DFT results

the Sc4IrCu2Al (10-10) surface (space group R-3m) (6.6 Å thick film) was studied in HISS (remark: doubtful: it includes the strain energy of another functional's geometry), where its γ_surf equals 1.69 J/m².

the In3AlSb4 (100) surface (space group C2/m) (7.0 Å thick film) was studied in SevenNet-l3i5 (machine-learned potential), where its γ_surf equals 0.39 J/m².

Within AM05, the (110) surface of Ni5Ge (space group Cmme) (8.1 Å film) (remark: doubtful: it includes the strain energy of another functional's geometry) is found to have a γ_surf of 2.23 J/m².

Within LDA, the CaScSe2 (11-20) surface (space group R-3m) (7.9 Å thick film) (remark: doubtful: it includes the strain energy of another functional's geometry) is found to have a γ_surf of 1.04 J/m².

the PtSnS (100) surface (space group Pca21) (9.2 Å thick film) was studied in PBEsol, where its γ_surf equals 1.11 J/m².

Within rev-vdW-DF2, the YScAgCu (110) surface (space group F-43m) (9.7 Å thick film) (remark: doubtful: it includes the strain energy of another functional's geometry) is found to have a γ_surf of 1.23 J/m².

Within HSEsol, the Pd8SbP2 (100) surface (space group C2/m) (3.5 Å thick film) (remark: doubtful: it includes the strain energy of another functional's geometry) is found to have a γ_surf of 1.49 J/m².

the Ta3Ru4Al (11-20) surface (space group R-3m) (8.7 Å thick film) was studied in MACE-MPA-0 (machine-learned potential), where its γ_surf equals 2.05 J/m².

the Gd2SCl4 (001) surface (space group C2/c) (3.4 Å thick film) was studied in r²SCAN, where its γ_surf equals 0.45 J/m².

Within r²SCAN, the CsRh2As2 (100) surface (space group I4/mmm) (8.0 Å thick film) is found to have a γ_surf of 0.89 J/m².

the TiNb2Mo3 (010) surface (space group Cmm2) (9.0 Å thick film) was studied in r²SCAN, where its γ_surf equals 2.56 J/m².

Within PBEsol, the Li3UO4 (100) surface (space group I4/mmm) (11.1 Å thick film) is found to have a γ_surf of 0.69 J/m².

Within r²SCAN, the MgSc6Cu5 (010) surface (space group Cmmm) (20.8 Å thick film) is found to have a γ_surf of 1.33 J/m².

the RhCu2Al3 (110) surface (space group P4/mmm) (10.7 Å thick film) was studied in HSE06 (remark: doubtful: it includes the strain energy of another functional's geometry), where its γ_surf equals 1.15 J/m².

the MgSc2Hf (110) surface (space group P4/mmm) (11.3 Å thick film) was studied in WC (remark: doubtful: it includes the strain energy of another functional's geometry), where its γ_surf equals 1.43 J/m².

the HgPbO3 (11-20) surface (space group R-3) (5.8 Å thick film) was studied in PBEsol, where its γ_surf equals 0.58 J/m².

Within r2SCAN+SOC, the half-Heusler HfPtPb (110) surface (9.1 Å thick film) (remark: doubtful: it includes the strain energy of another functional's geometry) is found to have a γ_surf of 1.61 J/m².

the rock-salt gallium telluride (001) surface (8.7 Å thick film) was studied in LDA (remark: doubtful: it includes the strain energy of another functional's geometry), where its γ_surf equals 0.47 J/m².

the Cu4Al (10-10) surface (space group P-3m1) (9.1 Å thick film) was studied in vdW-DF3-opt1 (remark: doubtful: it includes the strain energy of another functional's geometry), where its γ_surf equals 1.31 J/m².

the ZrTiSi (100) surface (space group P4/nmm) (7.5 Å thick film) was studied in r²SCAN, where its γ_surf equals 2.29 J/m².

the Ag2HgSiS3Se (010) surface (space group Cm) (11.8 Å thick film) was studied in HSE06, where its γ_surf equals 0.27 J/m².

the Pd4Sn (100) surface (space group Fdd2) (4.8 Å thick film) was studied in MACE-MPA-0 (machine-learned potential) (remark: doubtful: the cells may differ in a second way, such as a distortion that only some of them made, so their differences needn't come from the stated change), where its γ_surf equals 1.01 J/m².

Within LDA, the CrAsTe (001) surface (space group P213) (12.5 Å thick film) (remark: doubtful: it includes the strain energy of another functional's geometry) is found to have a γ_surf of 0.90 J/m².

the LuAg4 (101) surface (space group I4/m) (10.5 Å thick film) was studied in BEEF-vdW (remark: doubtful: it includes the strain energy of another functional's geometry), where its γ_surf equals 1.14 J/m².